Computed values

[HISS] CdPd7 in No. 225, (110) biaxial strain, ε = +1.2%: mean atomic volume = 15.5 A^3/atom